MgCaTe2 (P4/mmm) / HISS / computed minimum vertical band gap 1.803 eV / hole effective mass (harmonic mean over directions) 0.299 m_0 / VRH shear modulus G 28.62 GPa / modulus of elasticity (Hill average) 70.72 GPa / elastic stiffness coefficient c11 81.83 GPa / elastic stiffness coefficient c12 30.65 GPa
In5N2P2As (Imm2) / HISS / computed minimum vertical band gap 0.666 eV
BaCu2O2 (I41/amd) / DFT (LDA) / computed minimum vertical band gap 1.381 eV
zinc-blende gallium mononitride / optB88-vdW / computed minimum vertical band gap 1.601 eV; vs measured: band gap = 3.3 eV (cubic)
Sr2HfSnO6 (C2/m) / hybrid DFT (HSE06) / computed minimum vertical band gap 5.968 eV
In3BP3As (Cm) / HISS / computed minimum vertical band gap 1.031 eV / hole effective mass (harmonic mean over directions) 0.186 m_0
Sb2TlO4F (C2/m) / DFT (r2SCAN) / computed minimum vertical band gap 1.367 eV
Ba2AgO2I (R-3m) / DSH / computed minimum vertical band gap 5.126 eV